monoclinic tin vanadium sulfide (SnV2S6) (space group C2/m), ferromagnetic by r²SCAN+D3(BJ) => E_form -0.86 eV/atom
Mn4N (space group Pm-3m), +1.6% uniaxial strain along [111] by DFT (r2SCAN) => theoretical bandgap energy 0.00 eV
tetragonal vanadium cobalt iridium silicide (V2CoIrSi2) (space group P-4m2), -2% [110] uniaxial strain by hybrid DFT (HSE06) => average lateral strain 0.636 %
C8H6BrN3O2 (space group P-1), +1.2% biaxial strain in the (001) plane by DD-r²SCANH => theoretical direct band gap 5.552 eV